Formula  Case  Functional  Remark  Bader charge on Ti in the ground state [e]  Final-state partial charge on Ti from Bader analysis, including the charge of the core hole [e]
clean TiN(100)  surface Ti atom (bonded to 5 N, and to F of the adsorbate; 0.2 Å above the adsorbate-free surface's top heavy atom; one of 3 alike) beside reacted ClF3 (split into Cl (on Ti) and 3 × F (on Ti)), 0.86 nm⁻² coverage  r2SCAN on r2SCAN+rVV10 geometries  other products may be lower  2.06  1.70